First-principles data

When Cu5Ni2 in No. 166 is calculated with PBE, the electronic DOS in a window of about ±0.2 eV centered on the Fermi energy is 0.581 states/eV per atom, the spin polarization around the Fermi energy is -18.64 % and the largest atomic spin magnetic moment is 0.246 μB.